DFT results

rhodochrosite (manganese(II) carbonate), Cu_{Mn}, 1/8 substitution; PBEsol+U; total magnetization of the cell: 4 μB; highest spin moment of any atom: 4.280 μB
BiSbSeTe2, neutral Te vacancy (next to 3 Sb) in a sheet, 35-atom cell, from the pure elements; PET-OMat-S (machine-learned potential); defect formation energy: 1.49 eV
LiSbO2 (P4mm), 2D sheet, number of layers: 2; rev-vdW-DF2; mean nearest-neighbour (NN) spacing: 1.993 Å; thickness between the outermost atoms: 5.806 Å; average interlayer spacing: 4.325 Å
ordered BaSe0.5S0.5 (P4/mmm); HSE06@PBE; theoretical band gap: 2.89 eV